Computed values

PBE+D3 predicts that ordered LiCl0.5Br0.5 (space group P3m1) has a calculated widest gap near the Fermi level of 5.151 eV and a calculated gap between filled and empty levels of 5.151 eV.
DFT (PBEsol) predicts that neutral silicon on the nitrogen site (Si_N) (site 2 of 4) in ordered Mg0.5Zn0.5SiN2 (space group P2_1) (32-site supercell) has a calculated widest gap near the Fermi level of 1.877 eV and a calculated gap between filled and empty levels of 0.115 eV.